HSE06 hybrid DFT run on 4H-SiC, complex formed by antisite silicon on the carbon sublattice and vanadium on the silicon site, 4H polytype, charge 0, spin 1/2, on the quasi-cubic site of C and the quasi-cubic site of Si, about C1 symmetry, nucleus: V with 4 C at 1.90 to 2.40 Å and 2 Si at 2.28 to 2.61 Å, part of the defect and with the most spin (remark: transition-metal guests' couplings missed their lab check; the orbital term is left out, and may be large) finished: isotropic ⁵¹V hyperfine coupling a = -56.3 MHz, axial ⁵¹V hyperfine coupling b (A∥ = a + 2b) = -84.4 MHz